Simulation summary

Calculations on the reaction O(surface) + 2 HF(g) → 2 F(surface) + H2O(g) on (101)-oriented α-cristobalite SiO2 whose surface, originally holding 4.9 F/nm², has lost 1.8 O/nm² and gained 2 F for every O lost (1.63 nm² surface cell) with r2SCAN+rVV10 (remark: not checked against measurements) yield a cumulative average reaction energy up to this coverage, starting from zero of -0.88 eV and a ΔEr averaged over the coverage interval starting at 1.2 nm⁻² and ending at this coverage of -0.90 eV. Calculations on the reaction O(surface) + F2(g) → 2 F(surface) + 1/2 O2(g) on anatase TiO2(001) fluorinated to 4.7 terminal F per nm², following replacement of 1.6 O per nm² with 2 F apiece (1.28 nm² surface cell) with r2SCAN+rVV10 (remark: not checked against measurements; a rebuilt layer, which a real surface needn't reach) yield a cumulative average reaction energy up to this coverage, starting from zero of -4.69 eV. Calculations on the reaction OH(surface) + 1/2 Br2(g) → Br(surface) + 1/2 O2(g) + 1/2 H2(g) on hydroxylated MgO(111), with 13.1 bridging OH per nm², after replacing 6.6 OH per nm² by Br (0.92 nm² cell) with rev-vdW-DF2//r2SCAN+rVV10 (remark: not checked against measurements; a rebuilt layer, which a real surface needn't reach) yield a cumulative average reaction energy up to this coverage, starting from zero of 2.25 eV. Calculations on the reaction HF(g) → HF(surface, split or whole) on AlN(0001) with three F for every four top Al atoms, after adsorption of 1.0 HF per nm² (1.00 nm² surface cell) with (RPA+rSE)@PBEsol//r2SCAN+rVV10 (remark: not checked against measurements; a rebuilt layer, which a real surface needn't reach; the polar slab has an unscreened field) yield a cumulative average reaction energy up to this coverage, starting from zero of -1.61 eV. Calculations on the reaction HI(g) → I(surface) + 1/2 H2(g) on initially bare Rh(111), after adsorbing 5.4 I per nm² (0.75 nm² cell) with RPBE//r2SCAN+rVV10 (remark: r2SCAN+rVV10 missed its lab check; r2SCAN+rVV10's magnetism here may be an artefact) yield a cumulative average reaction energy up to this coverage, starting from zero of -1.42 eV. Calculations on the reaction O(surface) + 2 HBr(g) → 2 Br(surface) + H2O(g) on tetragonal SrTiO3(001) with TiO2 termination, initially bare, after exchange of 5.0 O/nm², each for 2 Br (1.21 nm² surface cell) with rev-vdW-DF2//r2SCAN+rVV10 (remark: not checked against measurements; a rebuilt layer, which a real surface needn't reach) yield a cumulative average reaction energy up to this coverage, starting from zero of -1.28 eV and a ΔEr averaged over the coverage interval starting at 2.5 nm⁻² and ending at this coverage of -0.76 eV. Calculations on the reaction OH(surface) + HBr(g) → Br(surface) + H2O(g) on GaN(0001) surface with 3/4 ML OH and 1/4 ML H2O atop Ga, after substitution of Br for 8.6 OH per nm² (1.05 nm² surface cell) with rev-vdW-DF2//r2SCAN+rVV10 (remark: not checked against measurements; a rebuilt layer, which a real surface needn't reach; the polar slab has an unscreened field; the starting surface has a lower form) yield a cumulative average reaction energy up to this coverage, starting from zero of -0.32 eV and a ΔEr averaged over the coverage interval starting at 5.7 nm⁻² and ending at this coverage of 0.18 eV. With rev-vdW-DF2//r2SCAN+rVV10, we obtain for the reaction Br(surface) + 1/2 F2(g) → F(surface) + 1/2 Br2(g) on partially F-substituted Si(100)-(2×1):Br (one Br per dimer atom, 5.1 Br nm⁻² exchanged for F) (1.18 nm² surface cell) (remark: r2SCAN+rVV10 missed its lab check on metals) a cumulative average reaction energy up to this coverage, starting from zero of -2.36 eV. With RPBE//r2SCAN+rVV10, we obtain for the reaction O(surface) + 2 HBr(g) → 2 Br(surface) + H2O(g) on previously bare (111) facet of bixbyite-phase Y2O3 on which O atoms at an areal density of 4.6 nm⁻² have each been replaced with 2 Br (1.94 nm² surface cell) (remark: not checked against measurements; a rebuilt layer, which a real surface needn't reach) a cumulative average reaction energy up to this coverage, starting from zero of -1.55 eV and a ΔEr averaged over the coverage interval starting at 3.1 nm⁻² and ending at this coverage of -0.46 eV. With rev-vdW-DF2//r2SCAN+rVV10, we obtain for the reaction 1/2 Cl2(g) → Cl(surface) on ZrN(100) slab, initially bare, with Cl surface coverage of 19.1 atoms per square nanometre (0.84 nm² surface cell) (remark: not checked against measurements; a rebuilt layer, which a real surface needn't reach; its electronic state is in doubt; the slab may be too thin) a cumulative average reaction energy up to this coverage, starting from zero of -2.12 eV and a ΔEr averaged over the coverage interval starting at 14.3 nm⁻² and ending at this coverage of -2.04 eV. With rev-vdW-DF2//r2SCAN+rVV10, we obtain for the reaction H(surface) + 1/2 I2(g) → I(surface) + 1/2 H2(g) on 4H-SiC(000-1) with a full H monolayer on the surface C atoms, after 6.1 nm⁻² of the H have been replaced by I (0.98 nm² surface cell) (remark: r2SCAN+rVV10 missed its lab check on metals; on the hexagonally stacked one of this polytype's two terraces) a cumulative average reaction energy up to this coverage, starting from zero of 0.66 eV. With RPBE//r2SCAN+rVV10, we obtain for the reaction F(g) → F(surface) on initially bare Nb(110), after adsorbing 9.8 F per nm² (0.92 nm² cell) (remark: r2SCAN+rVV10 missed its lab check) a cumulative average reaction energy up to this coverage, starting from zero of -5.35 eV. With rev-vdW-DF2//r2SCAN+rVV10, we obtain for the reaction HF(g) → F(surface) + 1/2 H2(g) on GaAs(110) slab, initially bare, with F surface coverage of 22.2 atoms per square nanometre (1.35 nm² surface cell) (remark: r2SCAN+rVV10 missed its lab check on metals; a rebuilt layer, which a real surface needn't reach) a cumulative average reaction energy up to this coverage, starting from zero of -0.49 eV. Calculations on the reaction 1/2 S2(g) → S(surface) on clean Ag(111) surface after uptake of 13.9 S atoms/nm² (0.86 nm² surface cell) with RPBE//r2SCAN+rVV10 (remark: r2SCAN+rVV10 missed its lab check; a rebuilt layer, which a real surface needn't reach) yield a cumulative average reaction energy up to this coverage, starting from zero of -0.57 eV and a ΔEr averaged over the coverage interval starting at 10.4 nm⁻² and ending at this coverage of -0.24 eV. Calculations on the reaction HI(g) → I(surface) + 1/2 H2(g) on bare buckled-dimer Ge(100), p(2×2) cell, following iodine adsorption to 6.3 × 10¹⁴ cm⁻² (1.28 nm² surface cell) with rev-vdW-DF2//r2SCAN+rVV10 (remark: r2SCAN+rVV10 missed its lab check on metals) yield a cumulative average reaction energy up to this coverage, starting from zero of -1.36 eV. Calculations on the reaction HF(g) → HF(surface, split or whole) on H-terminated 2×1 diamond(100) surface (one H per dimer atom) carrying 4.0 adsorbed HF per nm² (1.01 nm² surface cell) with r2SCAN+rVV10 (remark: this method missed its lab check on metals; a rebuilt layer, which a real surface needn't reach) yield a cumulative average reaction energy up to this coverage, starting from zero of -0.10 eV and a ΔEr averaged over the coverage interval starting at 3.0 nm⁻² and ending at this coverage of -0.48 eV. Calculations on the reaction S(g) → S(surface) on clean Mo(211) surface after uptake of 4.1 S atoms/nm² (0.97 nm² surface cell) with r2SCAN+rVV10 (remark: this method missed its lab check; r2SCAN+rVV10's magnetism here may be an artefact) yield a cumulative average reaction energy up to this coverage, starting from zero of -6.25 eV.